Calculated properties

N-decorated O vacancy near the interface of amorphous Al₂O₃ on amorphous InGaZn₄O₇, d_int = 1.9 Å (in a-Al₂O₃, from interface #1) / HSE06 hybrid DFT (remark: one site in one model; shallow levels aren't counted; includes a wider rearrangement of the stack) / thermodynamically stable charge state with EF at the valence band maximum of amorphous InGaZn₄O₇ 4 e / stable charge state with the Fermi level at the conduction band minimum of a-InGaZn₄O₇ -1 e